1. SnPd2SbBi2 in No. 8: PBEsol bulk modulus 90 GPa
2. C12H4N2Se2 in P-1, on the lattice of C12H4N2S2: SG4 theoretical band gap 0.33 eV
3. MnPtCu2 intermetallic in No. 123: LDA formation energy -0.04 eV per atom
4. CoO in P42/mmc: r2SCAN (remark: doubtful) density of states within about 0.2 eV of the Fermi level 0.961 states/eV per atom, mean Fermi velocity 1.797 10⁵ m/s, spin polarisation near the Fermi level -69.54 %, largest spin moment on one atom 0.242 μB [experimental value: CoO (rock salt, Fm-3m): ordered moment 3.8 μB (for Co)]
5. copper vanadium fluoride CuVF6 in No. 148: HSE06 formation energy -2.44 eV per atom
6. RbNaPo in No. 129: WC theoretical band gap 1.19 eV
7. spinel magnesium chromite: HSE06 (remark: not the ground state) largest spin moment on one atom 2.893 μB [experimental value: ordered moment 2.63 μB (for Cr, 4.2 K)]
8. AgNi2AsO6 in R3, no spin: MS-B86bl density of states within about 0.2 eV of the Fermi level 0.808 states/eV per atom